Calculated properties

We ran MACE-MPA-0 (machine-learned potential) on trigonal GeSi5C5Sn in P3m1, no. 156 and found that its modulus of rigidity (Hill average) is 74.75 GPa, its E_Hill is 191.1 GPa, its elastic stiffness coefficient c11 is 237.5 GPa, its elastic stiffness coefficient c12 is 74.52 GPa, its elastic stiffness coefficient c13 is 103.6 GPa and its elastic stiffness coefficient c33 is 257.9 GPa.

We ran PBEsol+D3(BJ) on monoclinic ordered In0.25Ga0.75Se in Cm, no. 8 (-1.6% (100) biaxial strain) and found that its theoretical smallest direct gap is 1.001 eV.

We ran GFN1-xTB (tight binding) on SiSn in Fm-3m and found that its energy relative to the Amm2 phase is 217.2 meV atom⁻¹.

We ran PBE0@PBE on rhombohedral ordered Zn0.5Cd0.5Ge0.5Si0.5O3 in R3, no. 146 and found that its theoretical smallest direct gap is 5.172 eV.

When rhombohedral BaZrS2 in R-3m, no. 166 (under uniaxial strain of +0.75% in the [1-100] direction) is calculated with PBE, the cell length a is 3.959 angstrom, the c is 20.90 angstrom, the density ρ is 5.163 g cm⁻³, the mean NN distance is 2.775 angstrom, the shortest S–neighbor distance in the first coordination shell is 2.667 angstrom and the longest S bond length in the first coordination shell is 2.673 angstrom.

We ran PBE on LuNiAu12 in Fm-3c and found that its total magnetic moment per atom is 0.00 μB/atom.

When orthorhombic TiV2NbO8 in Cmmm, no. 65 (under uniaxial strain of -0.5% in the [100] direction) is calculated with PBE, the longest O bond length in the first coordination shell is 2.020 angstrom and the mean transverse normal strain is 0.070 %.

We ran WC on trigonal Zn3SiSe in P3m1, no. 156 (remark: doubtful: it includes the strain energy of another functional's geometry) and found that its ΔH_f is 0.05 eV/atom.

We ran PBE on tetragonal WFeCu2Sb2 in P4mm, no. 99 (under uniaxial strain of +4.5% in the [110] direction) (remark: doubtful: the average over energy may be far from the value at the Fermi level itself, and can even change the other way) and found that its DOS within ~0.4 eV of E_F is 0.726 states/eV per atom.

When monoclinic Au2InSb in P2_1/m, no. 11 is calculated with PBE, the ΔH_f is -0.12 eV/atom.

We ran PBE on cubic Zr9Fe6CoIn14 in Fm-3m, no. 225 and found that its total magnetic moment per atom is 0.00 μB/atom.

When tetragonal ScTiN2 in P4/mmm, no. 123 (P = 5 GPa) is calculated with r2SCAN, the cell length a is 3.071 angstrom, the c is 4.329 angstrom, the density ρ is 4.914 g cm⁻³, the mean NN distance is 2.165 angstrom, the shortest Ti–neighbor distance in the first coordination shell is 2.165 angstrom and the longest Ti bond length in the first coordination shell is 2.172 angstrom.

When tetragonal Ca2TiTaO6 in P4/mmm, no. 123 is calculated with PBEsol, the ΔH_f is -3.09 eV/atom.

We ran PET-MAD-S 1.6 (machine-learned potential) on orthorhombic titanium orthosilicate (TiSiO4) in Cmmm, no. 65 (remark: without LO-TO splitting) and found that its highest Γ-point phonon frequency is 866 cm-1.

When cubic ordered Cd0.75Hg0.25Te in P-43m, no. 215 (P = 4 GPa) is calculated with PBEsol, the cell length a is 6.334 angstrom, the density ρ is 6.851 g cm⁻³, the mean NN distance is 2.741 angstrom, the shortest Hg–neighbor distance in the first coordination shell is 2.754 angstrom, the longest Hg bond length in the first coordination shell is 2.754 angstrom and the relative volume variation is -7.540 %.

When trigonal Ga3PAs2 in P3m1, no. 156 is calculated with HSE03, the theoretical smallest direct gap is 1.565 eV.